Calculated properties

Crystal, Space group, Case, Theory, Remark, Result, measured
monoclinic Ge1 Pt4 Si3, "Pm, no. 6", -1% uniaxial deformation along [001], r²SCAN, -, unit-cell parameter a 5.678 angstrom; lattice parameter b 3.642 angstrom; unit cell dimension c 5.948 angstrom; D_calc 12.65 g/cm^3; mean nearest-neighbour (NN) spacing 2.423 angstrom; minimum distance from Pt to its nearest neighbors 2.399 angstrom, -
trigonal Al2 In1 O6 Sc1, "P-3m1, no. 164", under an applied pressure of 12 GPa, HSE, -, unit-cell parameter a 3.184 angstrom; unit cell dimension c 11.48 angstrom; D_calc 5.106 g/cm^3; mean nearest-neighbour (NN) spacing 1.888 angstrom; minimum distance from Al to its nearest neighbors 1.824 angstrom; d_max from Al to its first coordination shell 1.846 angstrom, -
orthorhombic Hf1 Zr4, "Immm, no. 71", -, r²SCAN, -, unit-cell parameter a 3.134 angstrom; lattice parameter b 5.076 angstrom; unit cell dimension c 14.40 angstrom; D_calc 7.876 g/cm^3; mean nearest-neighbour (NN) spacing 2.957 angstrom; minimum distance from Zr to its nearest neighbors 2.889 angstrom, -
monoclinic Cd3 S3 Te1 Zn1, "Pm, no. 6", +1% biaxial strain parallel to (010), HSE, -, unit-cell parameter a 6.913 angstrom; lattice parameter b 4.183 angstrom; unit cell dimension c 7.342 angstrom; D_calc 4.899 g/cm^3; mean nearest-neighbour (NN) spacing 2.497 angstrom; minimum distance from S to its nearest neighbors 2.347 angstrom, -
chalcopyrite zinc tin arsenide, -, -1% biaxial strain parallel to (001), HSE, -, unit-cell parameter a 5.825 angstrom; unit cell dimension c 11.90 angstrom; D_calc 5.492 g/cm^3; mean nearest-neighbour (NN) spacing 2.508 angstrom; minimum distance from Sn to its nearest neighbors 2.611 angstrom; d_max from Sn to its first coordination shell 2.611 angstrom, "unstrained ZnSnAs2 (chalcopyrite, I-42d): a = 5.851, c = 11.704 Å (298 K), density 5.53 g/cm³ (pycnometric)"
orthorhombic Cu2 Se3 Si1, "Cmc2_1, no. 36", -, HSE, -, unit-cell parameter a 11.65 angstrom; lattice parameter b 6.777 angstrom; unit cell dimension c 6.410 angstrom; D_calc 5.148 g/cm^3; mean nearest-neighbour (NN) spacing 2.317 angstrom; average nearest-neighbor distance around Cu (CN = 4) 2.439 angstrom, "Cu2 Se3 Si1 (β, monoclinic, Cc): density 5.237 g/cm³ (X-ray density)"
orthorhombic Ni1 V2, "Fmmm, no. 69", +2% biaxial strain parallel to (010), r²SCAN, -, unit-cell parameter a 3.303 angstrom; lattice parameter b 3.747 angstrom; unit cell dimension c 11.94 angstrom; D_calc 7.218 g/cm^3; mean nearest-neighbour (NN) spacing 2.497 angstrom; minimum distance from V to its nearest neighbors 2.497 angstrom, -
Fe2Al3Ga, C2, -1% biaxial strain in the (001) plane, r²SCAN, -, unit-cell parameter a 4.538 angstrom; lattice parameter b 7.657 angstrom; unit cell dimension c 4.826 angstrom; D_calc 5.873 g/cm^3; mean nearest-neighbour (NN) spacing 2.487 angstrom; minimum distance from Ga to its nearest neighbors 2.498 angstrom, -
orthorhombic Hf2 N2 Se1, "Immm, no. 71", -, r²SCAN, -, unit-cell parameter a 3.564 angstrom; lattice parameter b 4.107 angstrom; unit cell dimension c 11.85 angstrom; D_calc 8.886 g/cm^3; mean nearest-neighbour (NN) spacing 2.249 angstrom, -
cubic CdO (cadmium oxide), "F-43m, no. 216", under an applied pressure of 3 GPa, r²SCAN, -, unit-cell parameter a 5.050 angstrom; D_calc 6.624 g/cm^3; mean nearest-neighbour (NN) spacing 2.187 angstrom; minimum distance from Cd to its nearest neighbors 2.187 angstrom; d_max from Cd to its first coordination shell 2.187 angstrom; volumetric strain -2.588 %, "CdO (rock-salt, Fm-3m) at ambient pressure: density 8.15 g/cm³"
rock-salt gallium telluride, "Fm-3m, no. 225", -, r²SCAN, -, unit-cell parameter a 5.852 angstrom; D_calc 6.539 g/cm^3; mean nearest-neighbour (NN) spacing 2.926 angstrom; average nearest-neighbor distance around Ga (CN = 6) 2.926 angstrom, "GaTe (monoclinic, C2/m): density 5.44 g/cm³"
Nb2WTiSi4, Pmm2, -, r²SCAN, -, unit-cell parameter a 3.260 angstrom; lattice parameter b 7.806 angstrom; unit cell dimension c 4.828 angstrom; D_calc 7.163 g/cm^3; mean nearest-neighbour (NN) spacing 2.607 angstrom, -
cubic Au1 Ge1 Sc1, "F-43m, no. 216", -1.6% uniaxial deformation along [111], r²SCAN, -, unit-cell parameter a 6.223 angstrom; D_calc 8.671 g/cm^3; mean nearest-neighbour (NN) spacing 2.671 angstrom; minimum distance from Sc to its nearest neighbors 2.684 angstrom; d_max from Sc to its first coordination shell 2.699 angstrom; average Poisson strain 0.426 %, -
rhombohedral Mg1 O6 Sc2 Sn1, "R3, no. 146", -, r²SCAN, -, unit-cell parameter a 5.294 angstrom; unit cell dimension c 14.20 angstrom; D_calc 4.753 g/cm^3; mean nearest-neighbour (NN) spacing 2.048 angstrom, -
HfZrAl, P63/mmc, -, r²SCAN, -, unit-cell parameter a 4.857 angstrom; unit cell dimension c 5.917 angstrom; D_calc 8.152 g/cm^3; mean nearest-neighbour (NN) spacing 2.855 angstrom, -
orthorhombic HfGeO4 (hafnium germanate), "Cmmm, no. 65", under an applied pressure of 20 GPa, r²SCAN, -, unit-cell parameter a 6.325 angstrom; lattice parameter b 6.444 angstrom; unit cell dimension c 2.990 angstrom; D_calc 8.586 g/cm^3; mean nearest-neighbour (NN) spacing 1.884 angstrom; minimum distance from Ge to its nearest neighbors 1.823 angstrom, -
Hf2CS MAX phase, "P6_3/mmc, no. 194", -, r²SCAN, -, unit-cell parameter a 3.378 angstrom; unit cell dimension c 12.02 angstrom; D_calc 11.21 g/cm^3; mean nearest-neighbour (NN) spacing 2.381 angstrom; smallest separation between any hafnium atom and another atom 2.289 angstrom, "a = 3.36, c = 11.99 Å (MAX phase)"
triclinic Ca1 Sb4 Sr1, "P-1, no. 2", -0.5% biaxial strain parallel to (001), r²SCAN, -, unit-cell parameter a 6.429 angstrom; lattice parameter b 6.446 angstrom; unit cell dimension c 9.340 angstrom; D_calc 5.503 g/cm^3; mean nearest-neighbour (NN) spacing 3.042 angstrom; minimum distance from Ca to its nearest neighbors 3.320 angstrom, -
Ru2AgCu3, Amm2, at 6 GPa, r²SCAN, -, unit-cell parameter a 4.409 angstrom; lattice parameter b 2.499 angstrom; unit cell dimension c 14.15 angstrom; D_calc 10.66 g/cm^3; mean nearest-neighbour (NN) spacing 2.499 angstrom; minimum distance from Ru to its nearest neighbors 2.499 angstrom, -
cubic Ba6 S8 Zr1, "Fm-3m, no. 225", -, r²SCAN, -, unit-cell parameter a 12.58 angstrom; D_calc 3.909 g/cm^3; mean nearest-neighbour (NN) spacing 2.908 angstrom; avg. NN distance (S) 2.764 angstrom, -
monoclinic Ge5 Sn3, "Cm, no. 8", -, r²SCAN, -, unit-cell parameter a 15.80 angstrom; lattice parameter b 4.242 angstrom; unit cell dimension c 7.344 angstrom; D_calc 5.474 g/cm^3; mean nearest-neighbour (NN) spacing 2.536 angstrom; conventional unit cell angle β 117.6 degrees, -
orthorhombic Co6 Sc3 Ti1 Zr2, "Cmmm, no. 65", +2.4% biaxial strain parallel to (001), r²SCAN, doubtful, unit-cell parameter a 4.542 angstrom; lattice parameter b 13.63 angstrom; unit cell dimension c 6.234 angstrom; D_calc 6.184 g/cm^3; mean nearest-neighbour (NN) spacing 2.702 angstrom; minimum distance from Ti to its nearest neighbors 2.670 angstrom, -
NaAlAsH, P63mc, at 9 GPa, r²SCAN, -, unit-cell parameter a 3.855 angstrom; unit cell dimension c 9.690 angstrom; D_calc 3.352 g/cm^3; mean nearest-neighbour (NN) spacing 1.979 angstrom; minimum distance from Al to its nearest neighbors 1.619 angstrom; d_max from Al to its first coordination shell 1.619 angstrom, -
trigonal Pt2 S8 Se2 Sn3, "P3m1, no. 156", -0.5% uniaxial deformation along [11-20], r2SCAN+D3(BJ), -, unit-cell parameter a 3.642 angstrom; unit cell dimension c 28.56 angstrom; D_calc 5.893 g/cm^3; mean nearest-neighbour (NN) spacing 2.512 angstrom; minimum distance from Pt to its nearest neighbors 2.407 angstrom; d_max from Pt to its first coordination shell 2.486 angstrom, -